Computed values

## tetragonal TaPd4Au4 (I4/mmm, No. 139)
r2SCAN meta-GGA results
wavelength (dip in reflectance): 480 nm
reflectance (dip in reflectance): 57 %

## orthorhombic Sr2GaSnBi (Pmmn, No. 59)
r2SCAN+rVV10 results
wavelength (dip in reflectance): 470 nm
reflectance (dip in reflectance): 36 %

## tetragonal Sc5Ni2As (I4/mcm, No. 140)
r2SCAN meta-GGA results
wavelength (dip in reflectance): 490 nm
reflectance (dip in reflectance): 40 %

## monoclinic Ti3NbPd (C2/m, No. 12)
r2SCAN meta-GGA results
wavelength (dip in reflectance): 420 nm
reflectance (dip in reflectance): 50 %

## cubic RuPdGa2 (Fm-3m, No. 225)
r2SCAN meta-GGA results
wavelength (dip in reflectance): 410 nm
reflectance (dip in reflectance): 36 %

## La6RhSe3S2 (C2/m)
r2SCAN+rVV10 results
wavelength (dip in reflectance): 570 nm
reflectance (dip in reflectance): 20 %

## tetragonal Ni2CuAgN (P4/mmm, No. 123)
r2SCAN meta-GGA results
wavelength (dip in reflectance): 410 nm
reflectance (dip in reflectance): 33 %

## bcc bismuth
r2SCAN+rVV10 results
wavelength (dip in reflectance): 420 nm
reflectance (dip in reflectance): 72 %